Calculated properties

| Formula | Symmetry | System | Method | Remark | Result |
|---|---|---|---|---|---|
| La2Fe3 | P-3m1 | - | r²SCAN | doubtful: it includes the strain energy of another functional's geometry | formation energy 0.20 eV per atom |
| ZnPbF6 | #148 | (10-10) surface, film thickness 7.6 Å | HSE | - | calculated smallest direct gap 2.654 eV |